Simulation summary

Q: What does hybrid DFT (HSE06) give for a (111)-oriented surface of K2Te (No. 225) (K termination above Te, from the bulk band edges)?
A: The ionization potential is 4.0 eV.

Task: estimate the DFT (r2SCAN) result for a (10-11)-oriented surface of Ba3CaRuO6 (No. 167) (Ba termination above O, from the bulk band edges).
Answer: ionization potential 2.3 eV

Q: What does DFT (r2SCAN) give for the (01-11) surface of Mg3Ta6O11 (P-3m1) (ending in half a plane of Mg over Ta4O5, from the bulk band edges)?
A: The ionization potential is 4.0 eV.

Q: What does hybrid DFT (HSE06) give for a (11-20)-oriented surface of La7Mo7O30 (No. 148) (O termination above O and La, from the bulk band edges)?
A: The ionization potential is 4.9 eV.